| Compound | System | Functional | Remark | Result |
|---|---|---|---|---|
| breaking of the Si–F bond in SiH3-F by aqueous OH⁻ | 3 added explicit waters, c(etchant) = 1 mol/L, along the associative path | ωB97M-V/C-PCM//B3LYP-D4 | this method missed its lab check; rough, as its top isn't a saddle | free energy of activation ΔG_act (25 °C, max. rise from reactants or any prior minimum) 34.8 kJ/mol; log10 k (Eyring, per bond, k in s⁻¹, 25 °C, 1 M etchant) 6.7 |
| breaking of the Si–H bond in Si(OH)2F-H by aqueous OH⁻ | 3 added explicit waters, c(etchant) = 1 mol/L, associative path instead of the lowest path located | ωB97M-V/C-PCM//B3LYP-D4 | this method missed its lab check | free energy of activation ΔG_act (25 °C, max. rise from reactants or any prior minimum) 57.6 kJ/mol |
| breaking of the Si–H bond in Si(OH)F2-H by aqueous OH⁻ | 3 added explicit waters, c(etchant) = 1 mol/L, associative path instead of the lowest path located | LC-ωPBE-D3(BJ)/SMD//B3LYP-D4 | this method missed its lab check | free energy of activation ΔG_act (25 °C, max. rise from reactants or any prior minimum) 93.0 kJ/mol |
| NH3-aided reaction of SiF3-N(SiH3)2 (SiN cluster model) with liquid water to break the Si-N bond | 3 added explicit waters, c(etchant) = 1 mol/L, along the associative path | PBE0-D3(BJ)/SMD//B3LYP-D4 | this method missed its lab check; ωB97M-V's Si-N barriers are far below those from measured etch rates | free energy of activation ΔG_act (25 °C, max. rise from reactants or any prior minimum) 50.1 kJ/mol; log10 k (Eyring, per bond, k in s⁻¹, 25 °C, 1 M etchant) 4.0 |
| breaking of the Si–Cl bond in SiCl2(OH)-Cl by aqueous OH⁻ | 3 added explicit waters, c(etchant) = 1 mol/L, along the associative path | DLPNO-CCSD(T)/CBS//B3LYP-D4 plus ωB97M-V/SMD solvation | this method missed its lab check | free energy of activation ΔG_act (25 °C, max. rise from reactants or any prior minimum) 78.7 kJ/mol; log10 k (Eyring, per bond, k in s⁻¹, 25 °C, 1 M etchant) -1.0 |
| breaking of the Ge-Si bond in a cluster model of SiGe, GeH(OH)2-SiH3, on reaction with HF2⁻ in the aqueous phase | extra explicit H2O: 3, etchant: 1 mol/L, pathway: direct, no adduct | ωB97M-V/SMD//B3LYP-D4 | this method missed its lab check; ωB97M-V's barriers for Ge and SiGe are far above those from measured etch rates | free energy of activation ΔG_act (25 °C, max. rise from reactants or any prior minimum) 141.5 kJ/mol; log10 k (Eyring, per bond, k in s⁻¹, 25 °C, 1 M etchant) -12.0; log10 of the dilute-limit bimolecular TST rate constant per bond in M⁻¹ s⁻¹ at 25 °C -12.0 |
| aqueous cleavage of the Si-O bond of Si(OSi(OH)3)2F-OSi(OH)3 (a cluster model of SiO2) by water (helped by H3PO4) | 3 added explicit waters, c(etchant) = 1 mol/L, along the associative path | ωB97M-V/C-PCM//B3LYP-D4 | this method missed its lab check | free energy of activation ΔG_act (25 °C, max. rise from reactants or any prior minimum) 70.0 kJ/mol; log10 k (Eyring, per bond, k in s⁻¹, 25 °C, 1 M etchant) 0.5 |
| the aqueous cleavage of the Si-N bond of Si(NH2)2(OH)-NHSiH3 (a cluster model of silicon nitride) by acetic acid | 3 further explicit waters, etchant at 1 mol/L, an alternative to the lowest path found, associative path | ωB97M-V/SMD//B3LYP-D4 | this method missed its lab check; ωB97M-V's Si-N barriers are far below those from measured etch rates | free energy of activation ΔG_act (25 °C, max. rise from reactants or any prior minimum) 57.6 kJ/mol |
| aqueous cleavage of the Si-O bond of SiF2-O in the ring SiF2O(SiH2O)4 (a cluster model of SiO2) by acid hydrolysis with H3O⁺ | 3 added explicit waters, c(etchant) = 1 mol/L, along the associative path | LC-ωPBE-D3(BJ)/SMD//B3LYP-D4 | this method missed its lab check; probably too high, as the hydronium must stay beside the bond | free energy of activation ΔG_act (25 °C, max. rise from reactants or any prior minimum) 78.8 kJ/mol; log10 k (Eyring, per bond, k in s⁻¹, 25 °C, 1 M etchant) -1.0 |
| aqueous-phase hydrolysis of the Ge-O linkage by water in the Ge(OH)3-OGe(OH)3 cluster representing GeO2 | model with 3 extra explicit waters, reacting associatively in pure water | ωB97M-V/C-PCM//B3LYP-D4 | this method missed its lab check | free energy of activation ΔG_act (25 °C, max. rise from reactants or any prior minimum) 51.4 kJ/mol; base-10 logarithm of the per-bond Eyring rate (s⁻¹) in neat water at 25 °C 3.8 |
| aqueous cleavage of the Si-Si bond of SiH2(OH)-SiH2PH2 (a cluster model of phosphorus-doped silicon) by HF | 3 added explicit waters, c(etchant) = 1 mol/L, along the associative path | ωB97M-V/C-PCM//B3LYP-D4 | this method missed its lab check | free energy of activation ΔG_act (25 °C, max. rise from reactants or any prior minimum) 90.8 kJ/mol; log10 k (Eyring, per bond, k in s⁻¹, 25 °C, 1 M etchant) -3.1 |
| Si(NH2)(OH)2-OSiH3 + HF2⁻ reaction in water (Si–O cleavage, silicon oxynitride cluster model) | 3 added explicit waters, c(etchant) = 1 mol/L, along the associative path | PBE0-D3(BJ)/SMD//B3LYP-D4 | this method missed its lab check; probably overstates the barrier, as another protonated group would leave first | free energy of activation ΔG_act (25 °C, max. rise from reactants or any prior minimum) 63.5 kJ/mol; log10 k (Eyring, per bond, k in s⁻¹, 25 °C, 1 M etchant) 1.7 |
| H3PO4-assisted hydrolysis of the Si–O bond in the SiO2 cluster model Si(OSiH3)(OH)2-OSiH3 in aqueous solution | 3 added explicit waters, c(etchant) = 1 mol/L, along the associative path | r2SCAN-D4/SMD//B3LYP-D4 | this method missed its lab check | free energy of activation ΔG_act (25 °C, max. rise from reactants or any prior minimum) 72.6 kJ/mol; log10 k (Eyring, per bond, k in s⁻¹, 25 °C, 1 M etchant) 0.1 |
| breaking of the Si-N bond in a cluster model of SiCN, Si(CH2SiH3)(OH)2-NHSiH3, by HF with H3O⁺ participation in the aqueous phase | 3 more waters included explicitly, 1 mol dm⁻³ etchant with its components already associated, proceeds associatively | PBE0-D3(BJ)/SMD//B3LYP-D4 | this method missed its lab check; ωB97M-V's Si-N barriers are far below those from measured etch rates | free energy of activation ΔG_act (25 °C, max. rise from reactants or any prior minimum) 28.0 kJ/mol; lg(k/s⁻¹) per bond from Eyring theory at 25 °C and c(preassociated etchant) = 1 mol/L 7.9 |
| the aqueous cleavage of the Si-O bond of SiH3-OSiH3 (a cluster model of hydrogen silsesquioxane) by HF2⁻ | 3 further explicit waters, etchant at 1 mol/L, associative path | LC-ωPBE-D3(BJ)/SMD//B3LYP-D4 | this method missed its lab check | free energy of activation ΔG_act (25 °C, max. rise from reactants or any prior minimum) 64.2 kJ/mol; log10 k (Eyring, per bond, k in s⁻¹, 25 °C, 1 M etchant) 1.5 |
| Cl⁻ attack on an In(OH)2(H2O)-OIn(OH)2(H2O) cluster representing In2O3 with In–O bond rupture in aqueous medium | 3 extra explicit H2O, [etchant] = 1 M, incoming ligand coordinates to the metal first | r2SCAN-D4/SMD//B3LYP-D4 | this method missed its lab check; the metal has fewer neighbors than in many solids, so may react far more easily than its film; the metal may hold too few waters; ωB97M-V's barriers on metals are below measured ones; forms with a further bridge, which can be much lower, were left out | free energy of activation ΔG_act (25 °C, max. rise from reactants or any prior minimum) 47.1 kJ/mol; log10 k (Eyring, per bond, k in s⁻¹, 25 °C, 1 M etchant) 4.5 |
| the aqueous cleavage of the Si-C bond of SiF3-CH3 (a cluster model of a low-k organosilicate) by HF | no further explicit waters, etchant at 1 mol/L, direct path with no adduct | ωB97M-V/SMD//B3LYP-D4 | this method missed its lab check | free energy of activation ΔG_act (25 °C, max. rise from reactants or any prior minimum) 168.4 kJ/mol; log10 k (Eyring, per bond, k in s⁻¹, 25 °C, 1 M etchant) -16.7; log10 of the dilute-limit bimolecular TST rate constant per bond in M⁻¹ s⁻¹ at 25 °C -16.7 |
| cleavage of the Si–O bond in Si(OH)3-OH by aqueous H2F3⁻ | 3 added explicit waters, c(etchant) = 1 mol/L, along the associative path | r2SCAN-D4/SMD//B3LYP-D4 | this method missed its lab check | free energy of activation ΔG_act (25 °C, max. rise from reactants or any prior minimum) 46.6 kJ/mol; log10 k (Eyring, per bond, k in s⁻¹, 25 °C, 1 M etchant) 4.6 |
| aqueous cleavage of the Ge-Ge bond of GeH3-GeH3 (a cluster model of germanium) by OH⁻ | extra explicit H2O: 3, etchant: 1 mol/L, pathway: direct, no adduct | ωB97M-V/SMD//B3LYP-D4 | this method missed its lab check; ωB97M-V's barriers for Ge and SiGe are far above those from measured etch rates | free energy of activation ΔG_act (25 °C, max. rise from reactants or any prior minimum) 104.8 kJ/mol; log10 k (Eyring, per bond, k in s⁻¹, 25 °C, 1 M etchant) -5.6; log10 of the dilute-limit bimolecular TST rate constant per bond in M⁻¹ s⁻¹ at 25 °C -5.6 |
| rupture of the Si–N bond of Si(OH)3-N(SiH3)2 (a model cluster for silicon nitride) by a water molecule with the aid of ethane-1,2-diamine in aqueous solution | 3 added explicit waters, c(etchant) = 1 mol/L, along the associative path | ωB97M-V/SMD//B3LYP-D4 | this method missed its lab check; ωB97M-V's Si-N barriers are far below those from measured etch rates | free energy of activation ΔG_act (25 °C, max. rise from reactants or any prior minimum) 63.5 kJ/mol; log10 k (Eyring, per bond, k in s⁻¹, 25 °C, 1 M etchant) 1.7; log10 of the dilute-limit bimolecular TST rate constant per bond in M⁻¹ s⁻¹ at 25 °C 1.7 |
| breaking of the Ge–H bond in GeH3-H by aqueous HF2⁻ | extra explicit H2O: 3, etchant: 1 mol/L, pathway: direct, no adduct | LC-ωPBE-D3(BJ)/SMD//B3LYP-D4 | this method missed its lab check; ωB97M-V's barriers for Ge and SiGe are far above those from measured etch rates | free energy of activation ΔG_act (25 °C, max. rise from reactants or any prior minimum) 134.2 kJ/mol; log10 k (Eyring, per bond, k in s⁻¹, 25 °C, 1 M etchant) -10.7 |
| aqueous cleavage of the Si-O bond of Si(CH3)3-OSi(OH)3 (a cluster model of a silylated oxide or low-k film) by H2O2 (keeping its O-O bond) | 3 added explicit waters, c(etchant) = 1 mol/L, along the associative path | ωB97M-V/SMD//B3LYP-D4 | this method missed its lab check | free energy of activation ΔG_act (25 °C, max. rise from reactants or any prior minimum) 136.7 kJ/mol; log10 k (Eyring, per bond, k in s⁻¹, 25 °C, 1 M etchant) -11.2; log10 of the dilute-limit bimolecular TST rate constant per bond in M⁻¹ s⁻¹ at 25 °C -11.2 |
| aqueous cleavage of the Si-Si bond of SiH(OSiH3)(SiH3)-SiH3 (a cluster model of silicon's native oxide) by F⁻ | 3 added explicit waters, c(etchant) = 1 mol/L, associative path instead of the lowest path located | ωB97M-V/SMD//B3LYP-D4 | this method missed its lab check; rough, as a constrained structure stands in for a saddle | free energy of activation ΔG_act (25 °C, max. rise from reactants or any prior minimum) 67.6 kJ/mol |
| oxidation of the Si-Sn bond in the SiGeSn cluster model SiH2(OH)-SnH3 by aqueous peracetic acid | 3 extra explicit H2O, [etchant] = 1 M, multistep oxidation, not the lowest path found | PBE0-D3(BJ)/SMD//B3LYP-D4 | this method missed its lab check; the vibrations don't confirm a saddle | free energy of activation ΔG_act (25 °C, max. rise from reactants or any prior minimum) 73.2 kJ/mol |
| the aqueous cleavage of the Si-C bond of Si(OH)3-CH2SiH3 (a cluster model of SiC or SiCO) by acid hydrolysis with H3O⁺ | 2 further explicit waters, etchant at 1 mol/L, dissociative path | PBE0-D3(BJ)/SMD//B3LYP-D4 | this method missed its lab check; probably too high, as the hydronium must stay beside the bond | free energy of activation ΔG_act (25 °C, max. rise from reactants or any prior minimum) 141.2 kJ/mol; log10 k (Eyring, per bond, k in s⁻¹, 25 °C, 1 M etchant) -12.0 |
| the aqueous cleavage of the Si-N bond of Si(CH3)(OH)2-NHSiH3 (a cluster model of SiCN) by water | 3 further explicit waters, in pure water, an alternative to the lowest path found, associative path | DLPNO-CCSD(T)/CBS//B3LYP-D4 plus ωB97M-V/SMD solvation | this method missed its lab check; ωB97M-V's Si-N barriers are far below those from measured etch rates | free energy of activation ΔG_act (25 °C, max. rise from reactants or any prior minimum) 114.6 kJ/mol |
| reaction in water of the H2PO4⁻ anion with the silicon nitride model compound Si(NH2)2(OH)-NHSiH3 to break the Si–N bond | 3 added explicit waters, c(etchant) = 1 mol/L, along the associative path | LC-ωPBE-D3(BJ)/SMD//B3LYP-D4 | this method missed its lab check; ωB97M-V's Si-N barriers are far below those from measured etch rates | free energy of activation ΔG_act (25 °C, max. rise from reactants or any prior minimum) 40.4 kJ/mol; log10 k (Eyring, per bond, k in s⁻¹, 25 °C, 1 M etchant) 5.7 |
| the aqueous cleavage of the Ge-Si bond of Ge(OH)2F-SiH3 (a cluster model of SiGe) by HF | 3 further explicit waters, etchant at 1 mol/L, associative path | ωB97M-V/C-PCM//B3LYP-D4 | this method missed its lab check; ωB97M-V's barriers for Ge and SiGe are far above those from measured etch rates | free energy of activation ΔG_act (25 °C, max. rise from reactants or any prior minimum) 193.1 kJ/mol; log10 k (Eyring, per bond, k in s⁻¹, 25 °C, 1 M etchant) -21.0 |
| oxidation of the Si-Si bond in the SiGe cluster model SiH2(OH)-Si(SiH3)(GeH3)2 by aqueous H2O2 | 3 extra explicit H2O, [etchant] = 1 M, multistep oxidation, not the lowest path found | ωB97M-V/C-PCM//B3LYP-D4 | this method missed its lab check | free energy of activation ΔG_act (25 °C, max. rise from reactants or any prior minimum) 90.6 kJ/mol |
| aqueous Si(OSiH3)2Cl-OSiH3 + HF reaction (Si–O cleavage, SiO2 cluster model) | 3 added explicit waters, c(etchant) = 1 mol/L, along the associative path | ωB97M-V/C-PCM//B3LYP-D4 | this method missed its lab check | free energy of activation ΔG_act (25 °C, max. rise from reactants or any prior minimum) 61.1 kJ/mol; log10 k (Eyring, per bond, k in s⁻¹, 25 °C, 1 M etchant) 2.1 |
| aqueous oxidation of the Si-Si bond of SiH2(OH)-SiH2PH2 (a cluster model of phosphorus-doped silicon) by peracetic acid | stepwise oxidation mechanism, 3 additional explicit waters, etchant concentration 1 mol/L | ωB97M-V/C-PCM//B3LYP-D4 | this method missed its lab check | free energy of activation ΔG_act (25 °C, max. rise from reactants or any prior minimum) 92.0 kJ/mol; log10 k (Eyring, per bond, k in s⁻¹, 25 °C, 1 M etchant) -3.3 |
| aqueous oxidation of the Si-Si bond of SiH2(OH)-SiH2BH3⁻ (a cluster model of boron-doped silicon) by H2O2 | stepwise oxidation mechanism, 3 additional explicit waters, etchant concentration 1 mol/L | DLPNO-CCSD(T)/CBS//B3LYP-D4 plus ωB97M-V/SMD solvation | this method missed its lab check | free energy of activation ΔG_act (25 °C, max. rise from reactants or any prior minimum) 120.8 kJ/mol; log10 k (Eyring, per bond, k in s⁻¹, 25 °C, 1 M etchant) -8.4 |